r²SCAN on r²SCAN+rVV10 geometries predicts that a surface Cu atom (bonded to 9 Cu, and to C of the adsorbate; 0.1 Å above the adsorbate-free surface's top heavy atom; one of 3 alike) beside reacted tricarbonyl(1,3-cyclohexadiene)ruthenium (split into C8H8O2Ru (on Cu) and CO (on Cu)) on bare Cu(111) (coverage 1.14 per nm²) (remark: other products may be lower) has a ground-state partial charge on Cu from Bader analysis of 0.10 e, a net Bader charge of the core-ionized copper atom, core-hole charge included of 0.56 e and a spread of the Cu 2p3/2 initial-state shifts across like atoms (highest minus lowest) of 0.08 eV.